[ωB97M-V/C-PCM//B3LYP-D4] aqueous oxidation of the Si-Si bond of SiF3-SiH2BH3⁻ (a cluster model of boron-doped silicon) by H2O2, 3 more waters included explicitly, 1 mol dm⁻³ etchant, oxidation proceeds stepwise (remark: this method missed its lab check; in ωB97M-V/SMD it lies below a neighboring minimum, so is no barrier from that side): Gibbs energy of the first transition state relative to the separated reactants (Si-O forms and H transfer, 25 °C) = 57.7 kJ/mol